Calculated properties

(11-20)-oriented trigonal GaAlNP surface [No. 156], film 5.2 angstroms in thickness by HSE06 → EA 3.7 eV
(100)-oriented orthorhombic HInO2 surface [No. 31], film 9.9 angstroms in thickness by AM05 → EA 4.7 eV
(11-20)-oriented trigonal AlBN2 surface [No. 156], film 4.3 angstroms in thickness by r²SCAN → EA 3.0 eV
GeSb2Se2Te2, nanosheet by RPBE (remark: doubtful) → EA 5.3 eV